## CdHgSSe in P3m1
MACE-MPA-0 (machine-learned potential) results
volume: 28.6 Å3/atom

## IrCo intermetallic in R-3m, +1.2% uniaxial deformation along [0001]
DFT (PBE) results
density of electronic states g(E) within roughly 0.4 eV on either side of the Fermi level: 1.271 states/eV per atom
largest local magnetic moment (spin contribution): 1.516 μB

## ordered Ge1.5Si1.5N4 in R-3m
DFT (PBEsol) results
directional harmonic mean hole mass ⟨1/m_h*⟩⁻¹: 0.833 m_e

## CaZn2 in P6/mmm, at 3 GPa
DFT (r2SCAN) results
density of electronic states g(E) within roughly 0.2 eV on either side of the Fermi level: 0.609 states/eV per atom
average Fermi velocity: 6.123 10⁵ m/s

## PbZnTe2 (lead zinc telluride), freestanding sheet, under an in-plane biaxial strain of +1%
AM05 results
min. optical phonon freq. at Γ (imag. as negative): 18.82 1/cm

## Sn2HfTe4Se2, freestanding sheet
DFT-LDA results
remark: doubtful: it includes the strain energy of another functional's geometry
heat of formation: -0.32 eV atom⁻¹

## Ba3HfO5 (barium hafnium oxide) in I4/mcm
DFT-LDA results
mass per unit volume: 7.118 g cm⁻³
mean NN distance: 2.257 Å
c: 12.22 Å
mean Hf-site bond distance (CN = 4): 1.922 Å

## ordered Sn0.2Ge0.8Se in Cm, under biaxial strain of -3% in the (001) plane
DFT (PBEsol) results
cell parameter a: 6.680 Å
b: 19.33 Å
c: 4.095 Å
mass per unit volume: 5.990 g cm⁻³
mean NN distance: 2.642 Å
shortest bond length from Se to its first coordination sphere: 2.624 Å

## CuZn4O5 (copper zinc oxide) in R3m
DFT (PBE) results
volume: 12.3 Å3/atom

## ordered SrHf0.5Zr0.5O3 in Fm-3m, at p = 5 GPa
DFT-LDA results
G_H: 109.7 GPa
modulus of elasticity (Hill average): 278.9 GPa
C11: 432.7 GPa
C12: 89.24 GPa
C44: 80.55 GPa

## ordered Mo0.5W0.5Se2, freestanding sheet
DFT-LDA results
remark: doubtful: the gap is so narrow that the bands may be crossed or inverted
calculated band gap E_g: 0.02 eV

## NbAs2 in C2/m, +1.5% shear strain between [010] and [100]
DFT-LDA results
mean NN distance: 2.579 Å
shortest bond length from Nb to its first coordination sphere: 2.631 Å
longest Nb bond length in the first coordination shell: 3.347 Å